First-principles data

LAK on r2SCAN geometries run on amorphous InGaZnO4 of low density (5.53 g/cm³), nearest metal to an H on metal at an O vacancy holding one H (charge -1; with two electrons trapped on metals) (remark: such values missed their lab check; a learned potential made the glass; some sites may ionize in a larger cell; some sites aren't minima in HSE06; some sites include a lasting rearrangement of the glass; most sites are probably less stable than at charge +1) finished: magnitude of the ⁷¹Ga quadrupole coupling constant C_Q, averaged over 14 sites where the metal is Ga = 20.0 MHz, ⁷¹Ga QCC magnitude (C_Q), min. of 14 sites where the metal is Ga = 10.9 MHz, greatest absolute value of e²qQ/h (C_Q) for ⁷¹Ga among 14 such sites occupied by gallium = 33.6 MHz, ⁷¹Ga NMR C_Q magnitude spread (1σ, 14 sites where that atom is Ga) = 6.2 MHz
HSE06 on r2SCAN geometries run on non-crystalline In-Ga oxide of metal composition In:Ga = 3:1, nearest metal to an H on metal at an O vacancy holding one H (charge -1; with two electrons trapped on metals) (remark: such values missed their lab check; a learned potential made the glass; most sites may ionize in a larger cell; some sites include a lasting rearrangement of the glass; most sites are probably less stable than at charge +1) finished: magnitude of the ⁷¹Ga quadrupole coupling constant C_Q, averaged over 5 sites where the metal is Ga = 16.9 MHz, ⁷¹Ga QCC magnitude (C_Q), min. of 5 sites where the metal is Ga = 11.2 MHz, greatest absolute value of e²qQ/h (C_Q) for ⁷¹Ga among 5 such sites occupied by gallium = 23.6 MHz, ⁷¹Ga NMR C_Q magnitude spread (1σ, 5 sites where that atom is Ga) = 4.5 MHz
HSE06 on r2SCAN geometries run on amorphous In-Ga-Zn oxide (In:Ga:Zn = 1:1:2), nearest metal to an H on metal at interstitial H (charge -1) (remark: such values missed their lab check; a learned potential made the glass; some sites include a lasting rearrangement of the glass; most sites probably have a lower form) finished: magnitude of the ⁷¹Ga quadrupole coupling constant C_Q, averaged over 5 sites where the metal is Ga = 17.5 MHz, ⁷¹Ga QCC magnitude (C_Q), min. of 5 sites where the metal is Ga = 16.2 MHz, greatest absolute value of e²qQ/h (C_Q) for ⁷¹Ga among 5 such sites occupied by gallium = 20.0 MHz, ⁷¹Ga NMR C_Q magnitude spread (1σ, 5 sites where that atom is Ga) = 1.6 MHz
LAK on r2SCAN geometries run on amorphous In-Ga-Zn-O (In:Ga:Zn = 4:2:3), metal with a share of the trapped electrons at an O vacancy (charge 0) (remark: such values missed their lab check; a learned potential made the glass; some sites may ionize in a larger cell) finished: magnitude of the ⁷¹Ga quadrupole coupling constant C_Q, averaged over 9 sites where the metal is Ga = 16.6 MHz, ⁷¹Ga QCC magnitude (C_Q), min. of 9 sites where the metal is Ga = 9.4 MHz, greatest absolute value of e²qQ/h (C_Q) for ⁷¹Ga among 9 such sites occupied by gallium = 26.9 MHz, ⁷¹Ga NMR C_Q magnitude spread (1σ, 9 sites where that atom is Ga) = 5.7 MHz
r2SCAN run on amorphous In-Ga-Zn oxide (In:Ga:Zn = 1:1:4), nearest metal to an H on metal at an O vacancy holding one H (charge +1) (remark: such values missed their lab check; a learned potential made the glass; some sites include a lasting rearrangement of the glass) finished: greatest absolute value of e²qQ/h (C_Q) for ⁷¹Ga among 5 such sites occupied by gallium = 30.9 MHz, ⁷¹Ga NMR C_Q magnitude spread (1σ, 5 sites where that atom is Ga) = 7.9 MHz
r2SCAN run on amorphous In-Ga-Zn oxide (In:Ga:Zn = 1:3:2), metal with a share of the trapped electrons at an O vacancy (charge 0) (remark: such values missed their lab check; a learned potential made the glass) finished: greatest absolute value of e²qQ/h (C_Q) for ⁷¹Ga among 23 such sites occupied by gallium = 28.9 MHz, ⁷¹Ga NMR C_Q magnitude spread (1σ, 23 sites where that atom is Ga) = 6.4 MHz
LAK on r2SCAN geometries run on amorphous In-Ga-Zn-O (In:Ga:Zn = 1:3:6), metal with a share of the trapped electrons at an O vacancy (charge 0) (remark: such values missed their lab check; a learned potential made the glass; some sites may ionize in a larger cell; some sites include a lasting rearrangement of the glass) finished: magnitude of the ⁷¹Ga quadrupole coupling constant C_Q, averaged over 19 sites where the metal is Ga = 22.2 MHz, ⁷¹Ga QCC magnitude (C_Q), min. of 19 sites where the metal is Ga = 5.3 MHz, greatest absolute value of e²qQ/h (C_Q) for ⁷¹Ga among 19 such sites occupied by gallium = 56.4 MHz, ⁷¹Ga NMR C_Q magnitude spread (1σ, 19 sites where that atom is Ga) = 10.9 MHz
HSE06 on r2SCAN geometries run on amorphous In-Ga-Zn-O (In:Ga:Zn = 2:2:1), nearest metal to an H on metal at interstitial H (charge -1) (remark: such values missed their lab check; a learned potential made the glass; some sites include a lasting rearrangement of the glass; most sites probably have a lower form) finished: greatest absolute value of e²qQ/h (C_Q) for ⁷¹Ga among 10 such sites occupied by gallium = 29.9 MHz, ⁷¹Ga NMR C_Q magnitude spread (1σ, 10 sites where that atom is Ga) = 6.1 MHz, size of the quadrupole coupling C_Q of ⁷¹Ga (mean over the 3 sites where it's bonded to 3 O and 1 H) = 20.1 MHz, size of the quadrupole coupling C_Q of ⁷¹Ga (mean over the 6 sites where it's bonded to 4 O and 1 H) = 18.7 MHz
LAK on r2SCAN geometries run on amorphous In-Ga-Zn-O (In:Ga:Zn = 3:1:2), metal with a share of the trapped electrons at an O vacancy (charge 0) (remark: such values missed their lab check; a learned potential made the glass; some sites include a lasting rearrangement of the glass) finished: magnitude of the ⁷¹Ga quadrupole coupling constant C_Q, averaged over 5 sites where the metal is Ga = 14.3 MHz, ⁷¹Ga QCC magnitude (C_Q), min. of 5 sites where the metal is Ga = 11.1 MHz, greatest absolute value of e²qQ/h (C_Q) for ⁷¹Ga among 5 such sites occupied by gallium = 20.8 MHz, ⁷¹Ga NMR C_Q magnitude spread (1σ, 5 sites where that atom is Ga) = 4.3 MHz
LAK on r2SCAN geometries run on amorphous In-Ga-Zn oxide (In:Ga:Zn = 2:1:1), nearest metal to an H on metal at an O vacancy holding one H (charge +1) (remark: such values missed their lab check; a learned potential made the glass) finished: magnitude of the ⁷¹Ga quadrupole coupling constant C_Q, averaged over 7 sites where the metal is Ga = 18.3 MHz, ⁷¹Ga QCC magnitude (C_Q), min. of 7 sites where the metal is Ga = 6.0 MHz, greatest absolute value of e²qQ/h (C_Q) for ⁷¹Ga among 7 such sites occupied by gallium = 27.0 MHz, ⁷¹Ga NMR C_Q magnitude spread (1σ, 7 sites where that atom is Ga) = 7.0 MHz
LAK on r2SCAN geometries run on non-crystalline Ga-Zn oxide of metal composition Ga:Zn = 5:1, nearest metal to an H on metal at interstitial H (charge -1) (remark: such values missed their lab check; a learned potential made the glass; some sites include a lasting rearrangement of the glass; most sites probably have a lower form) finished: magnitude of the ⁷¹Ga quadrupole coupling constant C_Q, averaged over 7 sites where the metal is Ga = 22.5 MHz, ⁷¹Ga QCC magnitude (C_Q), min. of 7 sites where the metal is Ga = 10.4 MHz, greatest absolute value of e²qQ/h (C_Q) for ⁷¹Ga among 7 such sites occupied by gallium = 35.7 MHz, ⁷¹Ga NMR C_Q magnitude spread (1σ, 7 sites where that atom is Ga) = 9.4 MHz, size of the quadrupole coupling C_Q of ⁷¹Ga (mean over the 3 sites where it's bonded to 3 O and 1 H) = 18.1 MHz, size of the quadrupole coupling C_Q of ⁷¹Ga (mean over the 3 sites where it's bonded to 4 O and 1 H) = 24.4 MHz
r2SCAN run on amorphous In-Ga-Zn-O (In:Ga:Zn = 3:1:1), nearest metal to an H on metal at an O vacancy holding one H (charge +1) (remark: such values missed their lab check; a learned potential made the glass) finished: magnitude of the ⁷¹Ga quadrupole coupling constant C_Q, averaged over 4 sites where the metal is Ga = 11.0 MHz, ⁷¹Ga QCC magnitude (C_Q), min. of 4 sites where the metal is Ga = 6.7 MHz, greatest absolute value of e²qQ/h (C_Q) for ⁷¹Ga among 4 such sites occupied by gallium = 13.8 MHz, ⁷¹Ga NMR C_Q magnitude spread (1σ, 4 sites where that atom is Ga) = 3.1 MHz
HSE06 on r2SCAN geometries run on non-crystalline In-Ga oxide of metal composition In:Ga = 1:1, nearest metal to an H on metal at an O vacancy holding one H (charge +1) (remark: such values missed their lab check; a learned potential made the glass; some sites include a lasting rearrangement of the glass) finished: magnitude of the ⁷¹Ga quadrupole coupling constant C_Q, averaged over 8 sites where the metal is Ga = 16.5 MHz, ⁷¹Ga QCC magnitude (C_Q), min. of 8 sites where the metal is Ga = 7.4 MHz, greatest absolute value of e²qQ/h (C_Q) for ⁷¹Ga among 8 such sites occupied by gallium = 26.8 MHz, ⁷¹Ga NMR C_Q magnitude spread (1σ, 8 sites where that atom is Ga) = 6.2 MHz, size of the quadrupole coupling C_Q of ⁷¹Ga (mean over the 4 sites where it's bonded to 3 O and 1 H) = 17.2 MHz, size of the quadrupole coupling C_Q of ⁷¹Ga (mean over the 4 sites where it's bonded to 4 O and 1 H) = 15.8 MHz
HSE06 on r2SCAN geometries run on amorphous In-Ga-Zn-O (In:Ga:Zn = 4:1:1), metal with a share of the trapped electrons at an O vacancy (charge 0) (remark: such values missed their lab check; a learned potential made the glass; some sites aren't minima in HSE06) finished: magnitude of the ⁷¹Ga quadrupole coupling constant C_Q, averaged over 5 sites where the metal is Ga = 16.4 MHz, ⁷¹Ga QCC magnitude (C_Q), min. of 5 sites where the metal is Ga = 11.7 MHz, greatest absolute value of e²qQ/h (C_Q) for ⁷¹Ga among 5 such sites occupied by gallium = 21.4 MHz, ⁷¹Ga NMR C_Q magnitude spread (1σ, 5 sites where that atom is Ga) = 3.4 MHz
LAK on r2SCAN geometries run on amorphous In-Ga-Zn-O (In:Ga:Zn = 1:2:1), metal atom (of those within 4 Å) whose 1s level changes most at interstitial H (charge +1) (remark: such values missed their lab check; a learned potential made the glass; some sites include a lasting rearrangement of the glass) finished: greatest absolute value of e²qQ/h (C_Q) for ⁷¹Ga among 5 such sites occupied by gallium = 22.8 MHz, ⁷¹Ga NMR C_Q magnitude spread (1σ, 5 sites where that atom is Ga) = 4.4 MHz
r2SCAN run on am-Ga2O3, nearest metal to an H on metal at an O vacancy holding one H (charge +1) (remark: such values missed their lab check; a learned potential made the glass; some sites include a lasting rearrangement of the glass) finished: magnitude of the ⁷¹Ga quadrupole coupling constant C_Q, averaged over 12 sites where the metal is Ga = 19.7 MHz, ⁷¹Ga QCC magnitude (C_Q), min. of 12 sites where the metal is Ga = 6.6 MHz, greatest absolute value of e²qQ/h (C_Q) for ⁷¹Ga among 12 such sites occupied by gallium = 30.6 MHz, ⁷¹Ga NMR C_Q magnitude spread (1σ, 12 sites where that atom is Ga) = 7.2 MHz, size of the quadrupole coupling C_Q of ⁷¹Ga (mean over the 5 sites where it's bonded to 3 O and 1 H) = 21.2 MHz, size of the quadrupole coupling C_Q of ⁷¹Ga (mean over the 7 sites where it's bonded to 4 O and 1 H) = 18.7 MHz